Calculated properties

EDIP (force field) predicts that 21R-carborundum [R3m, No. 160] ([1-100] axis strained uniaxially by -3%) has an energy difference ΔE with respect to the unstrained lattice of 11.54 meV per atom and an axial stress under uniaxial loading (tensile positive) of -11.84 GPa.
LDA predicts that a sheet of Mo2Te3S (+2.4% biaxial strain in its plane) has an energy difference ΔE with respect to the unstrained lattice of 14.38 meV per atom and a mean in-plane stress (σ_xx + σ_yy)/2 (negative in compression) of 2.789 N/m.